Simulation summary

With r2SCAN+rVV10, we obtain for the Mo(110) (Im-3m)/BaO(100) (Fm-3m) interface a closest atomic contact across the interface of 1.92 Å and an interface dipole of 3.72 eV. Calculations on AgMg(110)/Mo-terminated Mo3Si(001) with r2SCAN+rVV10 yield a work of separation of 2.58 J m-2, an adhesion energy W_ad (capped at twice the metal's surface energy) of 2.18 J m-2, a wetting angle θ of 0 ° and an equilibrium interfacial distance d_0 of 1.43 Å. Calculations on In0.6875Ga0.3125As0.5625P0.4375/GaAs, (001) orientation, at the in-plane lattice constant of GaAs with HSE06 with spin–orbit coupling yield a conduction band offset E_c(second layer) − E_c(first layer) of 0.303 eV, a valence band offset E_v(first layer) − E_v(second layer) of 0.018 eV, a calculated band gap E_g of the first layer of 0.983 eV and a calculated band gap E_g of the second layer of 1.304 eV. With DFT-r2SCAN, we obtain for TiSi on a Si(001) substrate, with B segregated at the interface an interfacial energy γ of 1.55 J m-2. Calculations on 1L h-BN supported on ZrSiTe with r2SCAN+rVV10 yield an unrelaxed work of adhesion of 0.257 J m-2, a monolayer–substrate separation of 3.61 Å, a contact work function of 4.898 eV and a sheet-induced vacuum level shift of -0.193 eV. With r2SCAN+rVV10, we obtain for a vertical WTeSe/BiOBr heterostructure of monolayers a binding energy per unit area of 13.86 meV/Å², an interlayer distance d of 3.484 Å and an interface dipole of 0.036 eV. Calculations on Ni(001)/TiSi(210) with r2SCAN+rVV10 yield an equilibrium interfacial distance d_0 of 1.47 Å. Calculations on Pm-3m LaSn3(111) on P-3m1 Ag2BaS2(0001) with r2SCAN+rVV10 yield a closest atomic contact across the interface of 2.77 Å and an interface dipole of -0.33 eV. With r2SCAN+rVV10, we obtain for the NbIr(101) (P4/mmm)/AlGaN2(100) (Pmc21) [wurtzite (11-20)] interface (remark: this method failed a lab check: work of separation) a work of separation of 2.99 J m-2. Calculations on VB on an AlGaSb2(001) substrate with DFT-r2SCAN yield an interfacial energy γ of 2.05 J m-2. With r2SCAN+rVV10, we obtain for the Mn3Ga(001) (I4/mmm)/LuIr2(100) (Fd-3m) interface a work of separation of 4.45 J m-2, a closest atomic contact across the interface of 2.59 Å and a work function of the film minus that of the substrate of -0.46 eV. With r2SCAN+rVV10 with HSE06 band edges, we obtain for I41/a BaMoO4(001) on P4/nmm SrTiN2(001) a valence band offset E_v(film) − E_v(substrate) of -3.67 eV and a conduction band offset E_c(film) − E_c(substrate) of -0.07 eV.